DFT results

At the harmonic transition-state theory on rev-vdW-DF2 level, the surface reaction Si3H8(ads) → SiH3SiHSiH3(ads) + H(ads) on Co/Si-terminated CoSi(100) initially covered with CH2CHCH2 at 3.4 per nm² (slab cell with a surface area of 1.17 nm²) (remark: this method missed its lab check on clean surfaces' barriers; the layer rearranges into a higher form than its reference, and a lower one may exist) shows a base-10 logarithm of the per-site reverse rate constant in s⁻¹ at 300 °C and unit coverages of 9.8 and a log₁₀ of the reaction probability per gas-surface collision at 300 °C, without blocking by the layer of 0.0.